Computed values

Compound & Space group & System & Theory & Result \\
\hline
C3 F4 & No. 60 & - & r²SCAN+rVV10 & elastic shear modulus 10 GPa; tensile modulus 25 GPa \\
C4 Cs2 N4 Ni1 & No. 12 & - & HSE06 & calculated minimum direct band gap 5.05 eV \\
monoclinic sodium hexafluoroscandate & - & - & HSE06 & calculated band-gap energy 9.42 eV \\
Ag2 Ge1 Mg1 Te4 & No. 121 & - & r²SCAN+rVV10 & E_form -0.28 eV atom⁻¹ \\
Al1 Fe1 Ru2 Sc2 & No. 63 & - & r²SCAN & calculated band-gap energy 0.00 eV \\
Mn1 O14 Ti1 V4 & No. 147 & - & r²SCAN+U & crystal density 2.78 g/cm3; formation energy with respect to competing phases 8 meV atom⁻¹ \\
B2 Co3 Y1 & No. 191 & (11-22) slab & r²SCAN & specific surface energy 2.47 J m-2 \\
Li1 Sc4 Zn3 & No. 139 & - & r²SCAN & bulk modulus B0 70 GPa \\
Cu1 S4 Sc2 Tl1 & No. 10 & - & r²SCAN+rVV10 & E_form -1.55 eV atom⁻¹ \\
Hf1 O3 V1 & No. 148 & neutral point defect Vac_O, O-rich limit & r²SCAN & defect formation enthalpy ΔHf 6.51 eV \\
Al2 S2 Te1 & No. 109 & - & r²SCAN+rVV10 & calculated minimum direct band gap 3.21 eV \\
Al1 Nb1 Pt1 & No. 194 & (10-10) slab & r²SCAN & specific surface energy 1.88 J m-2 \\